r²SCAN gives Cu3Au2Be2 intermetallic [C2/m, monoclinic] a plasma energy ħω_p of 6.80 eV, a vF,rms of 9.51 ×10⁵ m/s, a resistivity–mean free path product (ρλ) of 10.5 ×10⁻¹⁶ Ω m², a minimum unscreened plasma frequency of 5.87 eV, a highest plasma frequency ωp in any direction of 8.02 eV and a resistivity × MFP along the best axis of 7.61 ×10⁻¹⁶ Ω m².

r2SCAN+rVV10 gives La4Sb2TeS [Imma] a plasma energy ħω_p of 3.26 eV, a vF,rms of 5.72 ×10⁵ m/s, a resistivity–mean free path product (ρλ) of 27.4 ×10⁻¹⁶ Ω m², a minimum unscreened plasma frequency of 3.15 eV, a highest plasma frequency ωp in any direction of 3.38 eV and a resistivity × MFP along the best axis of 25.6 ×10⁻¹⁶ Ω m².

r²SCAN gives Y2CuGa12 [P4/nbm] a plasma energy ħω_p of 4.02 eV, a vF,rms of 8.01 ×10⁵ m/s, a resistivity–mean free path product (ρλ) of 27.4 ×10⁻¹⁶ Ω m², a minimum unscreened plasma frequency of 2.87 eV, a highest plasma frequency ωp in any direction of 4.49 eV and a resistivity × MFP along the best axis of 23.5 ×10⁻¹⁶ Ω m².

r²SCAN predicts that BaCu2Zn intermetallic [R-3m, rhombohedral] has a plasma energy ħω_p of 5.15 eV, a vF,rms of 6.08 ×10⁵ m/s, a resistivity–mean free path product (ρλ) of 13.0 ×10⁻¹⁶ Ω m², a minimum unscreened plasma frequency of 3.19 eV, a highest plasma frequency ωp in any direction of 5.89 eV and a resistivity × MFP along the best axis of 10.7 ×10⁻¹⁶ Ω m².

r²SCAN predicts that Sr4Pd3Cu intermetallic [Pmm2, orthorhombic] has a plasma energy ħω_p of 3.51 eV, a vF,rms of 6.05 ×10⁵ m/s, a resistivity–mean free path product (ρλ) of 25.2 ×10⁻¹⁶ Ω m², a minimum unscreened plasma frequency of 3.15 eV, a highest plasma frequency ωp in any direction of 4.02 eV and a resistivity × MFP along the best axis of 21.1 ×10⁻¹⁶ Ω m².

r2SCAN+rVV10 gives Ba5H4S2 [R-3m] a plasma energy ħω_p of 1.22 eV, a vF,rms of 2.02 ×10⁵ m/s, a resistivity–mean free path product (ρλ) of 85.4 ×10⁻¹⁶ Ω m², a minimum unscreened plasma frequency of 0.46 eV, a highest plasma frequency ωp in any direction of 1.46 eV and a resistivity × MFP along the best axis of 63.1 ×10⁻¹⁶ Ω m².

r²SCAN gives Sr2Pt4Sn3Bi intermetallic [P-4m2, tetragonal] a plasma energy ħω_p of 4.41 eV, a vF,rms of 6.39 ×10⁵ m/s, a resistivity–mean free path product (ρλ) of 17.0 ×10⁻¹⁶ Ω m², a minimum unscreened plasma frequency of 2.51 eV, a highest plasma frequency ωp in any direction of 5.10 eV and a resistivity × MFP along the best axis of 12.4 ×10⁻¹⁶ Ω m².

r²SCAN predicts that BaRhPt2Ga4 intermetallic [R-3m, rhombohedral] has a plasma energy ħω_p of 4.56 eV, a vF,rms of 5.06 ×10⁵ m/s, a resistivity–mean free path product (ρλ) of 15.0 ×10⁻¹⁶ Ω m², a minimum unscreened plasma frequency of 2.34 eV, a highest plasma frequency ωp in any direction of 5.34 eV and a resistivity × MFP along the best axis of 11.7 ×10⁻¹⁶ Ω m².

r²SCAN predicts that palladium gold selenide (Pd4AuSe8) [F-43m, cubic] has a plasma energy ħω_p of 2.27 eV, a vF,rms of 3.10 ×10⁵ m/s and a resistivity–mean free path product (ρλ) of 32.2 ×10⁻¹⁶ Ω m².

r²SCAN predicts that strontium palladium arsenide (Sr3Pd2As4) [C2/m, monoclinic] has a plasma energy ħω_p of 3.09 eV, a vF,rms of 4.55 ×10⁵ m/s, a resistivity–mean free path product (ρλ) of 26.8 ×10⁻¹⁶ Ω m², a minimum unscreened plasma frequency of 1.67 eV, a highest plasma frequency ωp in any direction of 4.13 eV and a resistivity × MFP along the best axis of 17.4 ×10⁻¹⁶ Ω m².

r²SCAN predicts that protactinium molybdenum silicide (Pa2MoSi2) [P4/mbm, tetragonal] has a plasma energy ħω_p of 2.96 eV, a vF,rms of 2.67 ×10⁵ m/s, a resistivity–mean free path product (ρλ) of 16.4 ×10⁻¹⁶ Ω m², a minimum unscreened plasma frequency of 2.91 eV, a highest plasma frequency ωp in any direction of 3.06 eV and a resistivity × MFP along the best axis of 14.2 ×10⁻¹⁶ Ω m².

r²SCAN gives uranium dialuminide [Fd-3m, cubic] a plasma energy ħω_p of 3.79 eV, a vF,rms of 3.68 ×10⁵ m/s and a resistivity–mean free path product (ρλ) of 13.3 ×10⁻¹⁶ Ω m².

r²SCAN gives V6RuRh5 [P2/m] a plasma energy ħω_p of 3.39 eV, a vF,rms of 3.06 ×10⁵ m/s, a resistivity–mean free path product (ρλ) of 14.9 ×10⁻¹⁶ Ω m², a minimum unscreened plasma frequency of 2.59 eV, a highest plasma frequency ωp in any direction of 4.00 eV and a resistivity × MFP along the best axis of 11.1 ×10⁻¹⁶ Ω m².

r²SCAN predicts that V4WPt5 intermetallic [P4/mmm, tetragonal] has a plasma energy ħω_p of 3.88 eV, a vF,rms of 3.29 ×10⁵ m/s, a resistivity–mean free path product (ρλ) of 13.0 ×10⁻¹⁶ Ω m², a minimum unscreened plasma frequency of 2.87 eV, a highest plasma frequency ωp in any direction of 4.29 eV and a resistivity × MFP along the best axis of 10.7 ×10⁻¹⁶ Ω m².

r2SCAN+rVV10 gives PaHBr2 [R3m] a plasma energy ħω_p of 0.30 eV, a vF,rms of 1.36 ×10⁵ m/s, a resistivity–mean free path product (ρλ) of 795 ×10⁻¹⁶ Ω m², a minimum unscreened plasma frequency of 0.02 eV, a highest plasma frequency ωp in any direction of 0.37 eV and a resistivity × MFP along the best axis of 531 ×10⁻¹⁶ Ω m².

r²SCAN predicts that VRh4Zn3 intermetallic [Pmmm, orthorhombic] has a plasma energy ħω_p of 3.49 eV, a vF,rms of 3.63 ×10⁵ m/s, a resistivity–mean free path product (ρλ) of 16.4 ×10⁻¹⁶ Ω m², a minimum unscreened plasma frequency of 2.73 eV, a highest plasma frequency ωp in any direction of 4.05 eV and a resistivity × MFP along the best axis of 12.9 ×10⁻¹⁶ Ω m².